| Compound | System | Method | Shortest bond from adsorbate Rh to surface Rh [Å] | Shortest bond from adsorbate C to surface Rh [Å] | Shortest bond from adsorbate O to surface Rh [Å] | Longest C-C bond length within the adsorbate [Å] | Longest C-O bond length within the adsorbate [Å] | Longest Rh-O bond length within the adsorbate [Å] |
|---|---|---|---|---|---|---|---|---|
| RhO(acac) adsorbed on Rh(211) | acac: acetylacetonate | rev-vdW-DF2 | 2.59 | 2.19 | 1.99 | 1.51 | 1.32 | 2.14 |